Computed values

Al₆CuRu₂ (#71), same cell size and shape as Ag₂CuAl₆ | PBEsol | N(E) within ~0.2 eV of E_F 0.520 states/eV per atom
Ni₄PdCo (#12), +1.5% strain applied along the [100] axis | r2SCAN | N(E) within ~0.2 eV of E_F 0.979 states/eV per atom | spin polarization ratio near the Fermi energy -71.49 % | largest on-site spin moment 2.055 μ_B | strain energy per atom 1.212 meV/atom | σ (uniaxial, tension positive) 2.365 GPa
CoLu₃O (#167) | PBEsol | N(E) within ~0.2 eV of E_F 0.866 states/eV per atom
ZrSn₂S₄Te₂ (#164), -0.75% strain applied along the [11-20] axis | BEEF-vdW | N(E) within ~0.2 eV of E_F 0.297 states/eV per atom
ZrCoSn (P-62m) | OFR2 (remark: doubtful: the average over energy may be far from the value at the Fermi level itself, and can even change the other way) | N(E) within ~0.2 eV of E_F 0.333 states/eV per atom
TaNb3AsP3 (Cm) | LDA | N(E) within ~0.2 eV of E_F 0.148 states/eV per atom
CuIr7 (Fm-3m) | LDA | N(E) within ~0.2 eV of E_F 1.353 states/eV per atom
Ag₃Dy₃Si₂Ge (#189) | r2SCAN | N(E) within ~0.2 eV of E_F 0.944 states/eV per atom | spin polarization ratio near the Fermi energy -81.44 % | largest on-site spin moment 4.748 μ_B
Ga₄Mn₃PdY₂ (#115) | HSE06 | N(E) within ~0.2 eV of E_F 0.354 states/eV per atom | spin polarization ratio near the Fermi energy 14.12 % | largest on-site spin moment 4.353 μ_B
Mo₅VSi₂ (#115) | HSE06 | N(E) within ~0.2 eV of E_F 0.376 states/eV per atom
GaTi₂Mg (#119) | SCAN | N(E) within ~0.2 eV of E_F 1.209 states/eV per atom | mean Fermi velocity ⟨v_F⟩ 1.827 10⁵ m/s
FeMn₅ (#65) | PBEsol (remark: doubtful: two programs disagree under PBEsol) | N(E) within ~0.2 eV of E_F 1.172 states/eV per atom